| crystal | space group | functional | strong-absorption onset (α = 10 μm⁻¹) [eV] | reflectance R at λ = 589 nm [%] | real refractive index (589 nm) | imaginary refractive index (589 nm) | real refractive index (193 nm) | imaginary refractive index (193 nm) | expt. |
|---|---|---|---|---|---|---|---|---|---|
| PbTe | P63/mmc | TASK | 2.313 | 42.57 | 4.753 | 0.096 | 0.694 | 2.182 | PbTe (Fm-3m): refractive index 5.5 (infrared, over 3.5-40 um) |